DFT results

formula & symmetry & functional & remark & result \\
\hline
InPS2Se2 & C2, monoclinic & PBEsol & - & formation energy -0.3 eV atom⁻¹ \\
VAg3Te4 & P-43m, cubic & PBEsol & doubtful & CBM effective mass 2.77 m_e \\